Compound	Symmetry	Case	Method	Result
LiAu$_{2}$	#164	under biaxial strain of +3.6% in the (0001) plane, other dimensions fixed	DFT-LDA	near-Fermi-level density of states (DOS, window half-width ≈ 0.2 eV) 0.262 states/eV per atom; average Fermi velocity 11.48 10⁵ m/s
Zr$_{5}$Co$_{4}$Ni	#123	-	GGA-PBE	unit-cell edge length a 3.193 angstrom; lattice parameter c 16.02 angstrom